r2SCAN run on Hf (hafnium metal) (P63/mmc, #194), interstitial beryllium (Be_i) diffusion (remark: not checked against measurements; activation energies built on it missed their lab check) finished: migration energy along [001] = 0.89 eV, migration barrier in all three dimensions = 1.08 eV
RPBE on r2SCAN geometries run on NbN (P-6m2), Fe migration by the vacancy mechanism, on N's site, paired with a vacancy of N (remark: not checked against measurements; activation energies built on it missed their lab check) finished: migration barrier within the (001) plane = 3.12 eV, upper limit on the migration energy for diffusion in all three dimensions = 4.94 eV, highest transition-state energy among the impurity hops, referenced to the ground-state impurity–vacancy complex = 2.04 eV
optB86b-vdW on r2SCAN geometries run on TiC (Fm-3m), V migration by the interstitial mechanism (remark: not checked against measurements) finished: migration barrier in all three dimensions = 0.84 eV, formation energy of the highest transition state for V migration, referenced to bulk V = 7.61 eV
optB86b-vdW on r2SCAN geometries run on WSi2 (tungsten silicide) (I4/mmm, #139), interstitial beryllium (Be_i) diffusion (remark: not checked against measurements) finished: migration energy along [001] = 2.67 eV, upper limit on the migration energy for diffusion in all three dimensions = 3.04 eV